Simulation summary

Formula & Space group & Theory & Average distance from the Ta site to its 11 nearest neighbors [angstrom] \\
\hline
LiScTaCoCu$_{2}$Al$_{3}$ & Pm & r2SCAN meta-GGA & 2.823 \\